crystal	space group	case	functional	remark	formation energy E_f [eV]
Mo9NiSi6	C2	neutral point defect Va_Si (next to 9 Mo and 1 Ni), vs. pure elements, 32 atoms/cell	MACE-MPA-0 (machine-learned potential)	-	3.21
Ti5Mo5Ge3Si3	Cm	neutral Si vacancy (next to 1 Ge, 5 Mo and 3 Ti), 32-atom cell, from the pure elements	HSE06 hybrid DFT	doubtful: it includes the strain energy of another functional's geometry	2.75
CuGaCr4S8	F-43m	neutral Cu interstitial, 28-atom cell, from the pure elements	DFT (PBEsol)	not the ground state	1.21
Co3In7	Im-3m	neutral In vacancy (4-fold site), 40-atom cell, In-rich	r²SCAN+rVV10	-	1.89
V15Co	Cmmm	neutral point defect Va_V (site 2 of 7), 32-atom host supercell, Co-rich regime	DFT (PBEsol)	-	2.90
FeTa2O6 (ferrous tantalate)	C2/m	neutral point defect Va_O (next to 1 Ta), vs. pure elements, 36 atoms/cell	HSE06 hybrid DFT	doubtful: it includes the strain energy of another functional's geometry	6.55
Ti4NiAgAl6	Imm2	neutral point defect Ag_Ti (next to 8 Al, 2 Ni and 2 Ti), vs. pure elements, 24 atoms/cell	r2SCAN meta-GGA	-	1.89
TaW3S5Se3	P1	neutral point defect Se_S (site 2 of 5), vs. pure elements, 24 atoms/cell	r²SCAN+D3(BJ)-ATM	-	0.60